| Formula | Case | Method | Mean net Bader charge of Sc [e] | Mean net Bader charge of Zr [e] | Mean net Bader charge of O [e] |
|---|---|---|---|---|---|
| tetragonal (P42/nmc) ZrO2 with Sc on 6.25% of the cation sites and compensating vacancies on 1.56% of the O sites | stress-free, one quasi-random Zr30Sc2O63 cell | r2SCAN+rVV10 | 2.12 | 2.70 | -1.35 |